| compound | space group | case | theory | remark | result |
|---|---|---|---|---|---|
| amorphous InGaZnO4 (cooled at 270 K/ps) | - | O atom (bonded to 2 Ga and 2 Zn; 2.48 Å from the defect) at interstitial H (charge +1; as a hydroxyl; nearest metals Ga at 2.3 Å, Zn at 2.5 Å, Zn at 2.6 Å, Ga at 2.6 Å and Zn at 2.8 Å) | HSE06 on r2SCAN geometries | such values missed their lab check; a learned potential made the glass; includes a lasting rearrangement of the glass | ¹⁷O quadrupole coupling constant (C_Q) 3.99 MHz |
| gas-phase dissociative electron attachment e⁻ + AlBr3(SMe2) → AlBr3⁻ + Me2S | - | - | CCSD(T)//ωB97X-D3(BJ) | not checked against measurements | thermodynamic threshold energy at 0 K -0.28 eV |
| Co on Mo's site beside a vacancy of S in free-standing monolayer 2H-MoS2 | - | - | rev-vdW-DF2 | such values missed their lab check | ε(0/1+) − E$_{v}$ 0.30 eV; E$_{c}$ − ε(0/1+) 1.42 eV; (+1/0) charge transition level relative to the vacuum level -5.86 eV; ε(1-/0) − E$_{v}$ 1.40 eV; E$_{c}$ − ε(1-/0) 0.32 eV; (0/-1) charge transition level relative to the vacuum level -4.76 eV |
| ordered Hf$_{0.5}$Zr$_{0.5}$O$_{2}$ | Pc | Pt$_{Hf}$ defect, net magnetization 0 μB (q = -2), 1 μB (q = -3), metastable geometry for q = -2 | HSE06 | it has rearranged away from the named sites; one charge is never the lowest (negative U); the host also self-traps holes; such energies were too low in their lab check | vertical PL energy, valence band hole captured by the defect at q = -3 2.36 eV |
| Sn replacing one Ni atom at a depth of 3.8 Å in Ni-terminated δ-Ni$_{2}$Si(100) | - | unit cell with b < a < c, Sn leaves the site during geometry optimization | r2SCAN+rVV10 on rescaled rev-vdW-DF2 geometries | the same calculation in rev-vdW-DF2 missed its lab check on pure metals; the clean slab may be magnetic; a host atom moved far off its site | substitution energy (Sn taken from solid α-Sn, Ni returned to ferromagnetic solid Ni) 2.60 eV |
| amorphous In-Ga-Zn oxide (In:Ga:Zn = 2:1:3) | - | O atom (bonded to 3 In and 1 Zn; 3.30 Å from the defect) at an O vacancy (charge 0; the missing O was bonded to 1 In and 2 Zn; nearest metals In at 1.2 Å, Zn at 2.3 Å, Zn at 2.4 Å, In at 3.0 Å and Zn at 3.1 Å) | LAK on r2SCAN geometries | such values missed their lab check; a learned potential made the glass; includes a lasting rearrangement of the glass | ¹⁷O quadrupole coupling constant (C_Q) 5.09 MHz |
| clean anatase TiO$_{2}$(101) surface | - | ordered monolayer of the carboxylic acid C9H18O2 (R-COOH → RCOO* + H*, R = octyl, H* on a surface anion), 2-molecule cell, 3.45 molecules/nm² | rev-vdW-DF2 | this kind of calculation missed its lab check; such tilts were far too large; protons moved, so the layer isn't quite the equation's product | average tail tilt angle from the surface normal 51 degrees |
| Sn(NMe2)4 adsorbed on Ge(100)-(2×1), with one Cl on each dimer atom | - | coverage 0.78 per nm², reacted: split into SnC6H18N3Cl (with Cl from the surface, unbound) and C2H6N (on Ge), 1 Sn-N bond opened | RPBE-D3//r2SCAN+rVV10 | not checked against measurements; other products may be lower | reactive adsorption energy E$_{ads}$ vs. gas-phase adsorbate (more negative = stronger binding) -1.13 eV |
| an adlayer of CO on W(110) | - | 1.14 nm² cell | rev-vdW-DF2 | a forced packing, past saturation | eΦ at an adsorbate coverage of 17.6 per nm² 7.11 eV; mean net charge per adsorbate from Bader analysis, coverage 17.6 per nm² -0.40 e |
| LiAl$_{3}$ | Pm$\bar{3}$m | Cl$_{i}$ defect | LAK + defect scattering theory | not checked against measurements; a host atom left its site as it relaxed | residual resistivity increase per at.% of defects, dilute limit 11.3 μΩ cm per at.% |
| monoclinic P21/c Hf$_{0.5}$Zr$_{0.5}$O$_{2}$ with 18.8% cation-site Ga doping and 4.69% of O sites vacant for charge compensation | - | 0 GPa, Hf$_{13}$Zr$_{13}$Ga$_{6}$O$_{61}$ quasirandom supercell, single configuration | r2SCAN | the cell is held, and may deform if free | tr(ε^S)/3 (static, relative) 17.9; ε$_{min}$^S (static, smallest principal value) 16.2; intermediate principal static dielectric constant at constant strain 18.3; largest eigenvalue of the static dielectric tensor at fixed strain 19.2 |
| 5-atom Rh cluster on α-cristobalite SiO$_{2}$(101) at 4.9 F nm⁻² | - | best structure from the search, no reaction with the substrate | PBEsol | the same calculation in r2SCAN+rVV10 missed its lab check; an atom lies within the surface; rests on an intact structure that is metastable against reacting with the surface | energy gain per atom on clustering of isolated adatoms (positive if clustering is favourable) 2.23 eV; reaction energy for cluster(N) → cluster(N−1) + isolated adatom, all adsorbed 3.21 eV |
| molybdenum monophosphide (MoP) | P$\bar{6}$m2 | r2SCAN-relaxed structure | HSE06 + Boltzmann transport with a constant mean free path | not checked against measurements | orbital contribution to the transverse MR ratio (3-axis avg., B·λ = 100 T·nm) 0.18 %; orbital contribution to the transverse MR ratio (3-axis avg., B·λ = 1000 T·nm) 7.6 %; longitudinal orbital MR ratio [ρ(B) − ρ(0)]/ρ(0) at Bℓ = 100 T nm, three-axis mean 0.050 %; longitudinal orbital MR ratio [ρ(B) − ρ(0)]/ρ(0) at Bℓ = 1000 T nm, three-axis mean 3.0 % |
| HfO$_{2}$ (polar orthorhombic, No. 29) doped with Y and Ta on 3.12% and 3.12% of the cation sites respectively | - | 0 GPa, Hf$_{30}$YTaO$_{64}$ quasirandom supercell, single configuration | HSE06 | not checked against measurements | calculated E$_{gap}$ (counting any defect levels) 5.42 eV |
| wz-GaN with a cation-site Lu concentration of 16.7% | - | (0001) film, equibiaxial strain -2%, one SQS realization (Ga$_{40}$Lu$_{8}$N$_{48}$), lowest unconstrained path found for polarization switching in 48 f.u. | r2SCAN+rVV10 | - | V/N$_{cation}$ at the transition state 24.10 Å³; c/a ratio at the saddle point 1.699; calculated E$_{gap}$ (at the transition state) 2.35 eV |
| zinc(II) oxide (ZnO) | - | Cu$_{Zn}$–V$_{O}$ center, charge +2, spin 1/2, about Cs symmetry, nucleus: O with 1 Cu at 1.85 Å and 3 Zn at 1.97 to 2.02 Å, 1.85 Å from the atom with the most spin, mean of 2 alike | PBEsol on HSE06 geometries | - | ¹⁷O isotropic hyperfine coupling constant -8.05 MHz; A$_{dip}$(¹⁷O) (A∥ = A$_{iso}$ + 2A_dip) -16.2 MHz; quadrupolar coupling constant χ of oxygen-17 -1.58 MHz; Voronoi spin population of the atom 0.098 electrons |
| gas-phase reaction Al(CH3CH(CH2)CH3)F2 → Al(CH3CH(CH2)CH3)F + F | - | - | a collision-limit estimate on CCSD(T)//PBE0-D3(BJ) with Lindemann falloff | not checked against measurements | common logarithm of an upper bound to k in s⁻¹ at 300 °C, N$_{2}$ bath gas at 100 Pa -43.0 |
| adatom of aluminum on the Al–Rh-terminated (110) facet of RhAl in the CsCl structure | - | ideal bulk termination | r2SCAN | not checked against measurements; uses lower magnetic states in which it wasn't relaxed | Vineyard prefactor for hopping across [001] 6.2 THz; magnitude of the imaginary mode frequency at the saddle point for the hop across [001] 1.3 THz |
| hydrogenated amorphous silicon carbide (SiC:H) with 42% H (modelled as Si40C44H60) | - | reaction Si-H + H2 → Si-H + H2 of one molecule with one Si-H bond, at one 1.47 Å bond picked for a low transition state, with the attacked Si bonded to 1 H and 3 C, and the leaving H to 1 Si | r2SCAN+rVV10 | not checked against measurements; the glass is a bond-switching model | pre-reaction complex (PRC) formation energy from the free gas molecule and the empty glass host 0.00 eV |
| pristine C54-TiSi$_{2}$(001) | - | reaction Mo(CO)6 → Mo(CO)5* + CO* (with further changes of bonds), slab cell with a surface area of 1.57 nm² | rev-vdW-DF2//r2SCAN+rVV10 | not checked against measurements; other bonds change too; the slab has a lower form | final-state energy with products adsorbed, relative to reactants at infinite separation -3.23 eV |
| amorphous In-Ga-Zn-O (In:Ga:Zn = 3:1:2) | - | O atom (bonded to 2 In and 1 Zn; to 3 In and 1 Zn without the defect; 2.60 Å from the defect) at an O vacancy holding one H (charge +1; as H on metal; the missing O was bonded to 2 In and 1 Ga; nearest metals Ga at 1.8 Å, In at 2.2 Å, In at 2.4 Å, Ga at 3.4 Å and Zn at 3.5 Å) | r2SCAN | not checked against measurements; a learned potential made the glass; without the cell's charged background, about 0.2 eV higher per unit of positive charge; with the core hole its sign may differ | initial-state oxygen 1s core-electron binding energy minus its mean value in the film without defects -0.78 eV; initial-state oxygen 1s core-electron binding energy minus that of the same atom without the defect -0.07 eV |
| Au_4 on clean tetragonal W$_{2}$N(001) (β-Mo$_{2}$N structure) | - | best structure from the search, no reaction with the substrate | r2SCAN+rVV10 | this method missed its lab check; the slab's magnetism may be an artefact; the surface is metastable, as it has a lower form | energy gain per atom on clustering of isolated adatoms (positive if clustering is favourable) -0.04 eV; reaction energy for cluster(N) → cluster(N−1) + isolated adatom, all adsorbed 0.33 eV; E/atom above the bulk metal -0.36 eV; mean adsorption energy per atom relative to free atoms (positive = exothermic) 4.18 eV; energy to split into supported clusters of 2 and 2 atoms 1.90 eV |
| aluminium arsenide (AlAs) | - | V$_{As}$–H$_{i}$ center, charge -2, Cs symmetry, local vibrational mode: the 3rd highest of 4, a bend or wag of H across its bonds to Al and Al | r2SCAN | less sure, as it changed much in a smaller cell | ν$_{harm}$ 450 cm⁻¹ |
| OH-covered Cu$_{2}$O(100) (5.6 bridging OH per nm²), a model for native Cu oxide | - | reaction O-H* + Hf(OtBu)4 → O-Hf(OtBu)3* + tBuOH (Hf(OtBu)4 = tetrakis(tert-butoxo)hafnium), 1.43 nm² supercell, gas pressure 10 Pa | transition-state theory on optB88-vdW//r2SCAN+rVV10 | not checked against measurements | Arrhenius activation energy of the gaseous product's desorption step, 250 °C 0.74 eV; base-10 logarithm of the product desorption rate constant in s⁻¹ at 250 °C 11.7 |
| gas-phase DI process e⁻ + TiCl$_{3}$(OSiH$_{3}$) → 2e⁻ + TiCl$_{3}$⁺ + SiH$_{3}$O | - | - | PBE0-D3(BJ)//ωB97X-D3(BJ) | not checked against measurements | thermodynamic threshold energy at 0 K 13.54 eV |
| clean copper (111) surface | - | reaction C6H9* + H2O → hexyne + OH* at a full inhibitor layer of 3-hexyne (bound by hexyne → C6H9* + ½ H2; 2.7 per nm²), slab cell with a surface area of 1.48 nm² | r2SCAN+rVV10 | this method missed its lab check on layers' densities and losses; a higher saddle may lie on the way | activation barrier relative to the adsorbed state 0.61 eV; TS energy relative to separated reactants 0.21 eV |
| gaseous NiMe⁺ | - | triplet, cation of: methylnickel | B2GP-PLYP-D3(BJ)//ωB97X-D3(BJ) | the singlet is spin-contaminated, so the true gap is probably about twice this | electronic energy difference (singlet minus triplet) 0.02 eV |
| 4H-SiC (P63mc) with a substitutional P concentration of 1.3×10²¹/cm³ (2.78% of Si lattice sites) | - | periodically repeated neutral dopants, k site coordinated by 4 C, r2SCAN lattice constants of the pristine host, site symmetry 3m, no SOC | TASK on r2SCAN geometries | not checked against measurements; another form is close in energy, and other methods may prefer it | relative band velocity at E$_{F}$ (doped/undoped, with the dopant-array band-folding correction) 0.98; retained spectral weight (unfolded band, Fermi surface) 95 %; fraction of the band's weight on phosphorus at the Fermi surface 5.6 %; contribution of the replaced host atom to the band at the Fermi surface before doping 1.8 % |
| amorphous In2O3 | - | In atom (bonded to 5 O; to 6 O without the defect; 2.66 Å from the defect) at an O vacancy (charge +2; the missing O was bonded to 4 In; nearest metals In at 2.2 Å, In at 2.3 Å, In at 2.3 Å, In at 2.7 Å and In at 3.6 Å) | LAK on r2SCAN geometries | such values missed their lab check, which had only other elements; a learned potential made the glass; includes a lasting rearrangement of the glass | C_Q (e²qQ/h) of ¹¹⁵In 345 MHz |
| amorphous In-Ga-Zn-O (In:Ga:Zn = 2:1:1) | - | O atom (bonded to 1 In, 1 Ga and 2 Zn; 2.74 Å from the defect) at interstitial H (charge -1; as H on metal; nearest metals Zn at 1.6 Å, Ga at 1.8 Å, In at 3.0 Å, In at 3.2 Å and Zn at 3.3 Å) | r2SCAN | not checked against measurements; a learned potential made the glass; usually not the lowest form at this charge; without the cell's charged background, about 0.2 eV higher per unit of positive charge; with the core hole its sign may differ | initial-state oxygen 1s core-electron binding energy minus its mean value in the film without defects -0.28 eV; initial-state oxygen 1s core-electron binding energy minus that of the same atom without the defect -0.08 eV |
| free pair of neutral cobalt and rhodium atoms | - | energies in the center-of-mass system, classical scattering by the repulsive branch of the lowest state identified | scalar-relativistic ωB97M-V | not checked against measurements | σ$_{m}$ at 100 eV 3.74 Å²; σ$_{m}$ at 300 eV 2.41 Å²; σ$_{m}$ at 1000 eV 1.37 Å²; σ$_{m}$ at 3000 eV 0.749 Å² |
| a-Al$_{2}$O$_{3}$ with an OH site density of 7.2 sites/nm² | - | reaction Mo(CO)6 → Mo(CO)5* + CO at a full inhibitor layer of (dimethylamino)trimethylsilane (bound by SiMe3(NMe2) + H* → SiC3H9* + C2H7N; 2.7 per nm²), slab cell with a surface area of 1.11 nm² | rev-vdW-DF2//r2SCAN+rVV10 | not checked against measurements; from a constrained structure, not a true saddle; one patch of a glass that a learned potential made; the slab has a lower form | TS energy relative to separated reactants 1.79 eV; activation barrier relative to the adsorbed state 2.32 eV |